{"compound": "monoclinic Fe5S8V", "space_group": "Pm, No. 6", "system": "-1.6% biaxial strain in the (001) plane", "method": "r2SCAN", "D(E) averaged from about 0.4 eV below to about 0.4 eV above EF [states/eV per atom]": 0.637, "E_strain [meV atom⁻¹]": 4.474, "mean in-plane stress σ∥ (positive = tensile) [GPa]": -2.841}
{"compound": "orthorhombic BeGeP4SnZn", "space_group": "Aem2, No. 39", "method": "HSE06", "D_calc [g/cc]": 4.044, "avg. NN distance rNN [Å]": 2.296, "cell length a [Å]": 7.657, "b [Å]": 7.656, "unit-cell parameter c [Å]": 10.92}